DFT results

| crystal | symmetry | system | method | remark | result |
|---|---|---|---|---|---|
| NiFe | P-6m2 | - | GGA-PBEsol | doubtful | average DOS within approximately ±0.2 eV of the Fermi level 0.857 states/eV per atom |
| AgCuAl4 | P4/mmm | - | revPBE | - | average DOS within approximately ±0.2 eV of the Fermi level 0.329 states/eV per atom |
| WVSi2 | Pmc21 | with the lattice vectors of WTiSi2 | LDA | - | average DOS within approximately ±0.2 eV of the Fermi level 0.880 states/eV per atom; electron spin polarization in an energy window around EF 2.55 %; maximum spin magnetic moment on a single atom 0.141 μB |
| TaC | P-62m | with the lattice vectors of TaN | GGA-PBEsol | - | average DOS within approximately ±0.2 eV of the Fermi level 0.667 states/eV per atom |
| RuFe | Cmmm | - | LAK | - | average DOS within approximately ±0.2 eV of the Fermi level 0.567 states/eV per atom; average band velocity magnitude at EF 5.076 10⁵ m/s; electron spin polarization in an energy window around EF 18.59 %; maximum spin magnetic moment on a single atom 3.160 μB |
| Gd2SeS | R-3m | - | GGA-PBEsol | doubtful | average DOS within approximately ±0.2 eV of the Fermi level 0.702 states/eV per atom |
| ZrMoN2 | R-3m | shear strain of +5.4% between the [11-20] and [0001] directions | GGA-PBE | - | average DOS within approximately ±0.2 eV of the Fermi level 0.549 states/eV per atom; average band velocity magnitude at EF 4.707 10⁵ m/s; elastic strain energy 19.23 meV/atom; shear stress component 10.22 GPa |
| Li3NiC4 | Immm | with the lattice vectors of Sc3NiC4 | GGA-PBEsol | - | average DOS within approximately ±0.2 eV of the Fermi level 0.124 states/eV per atom |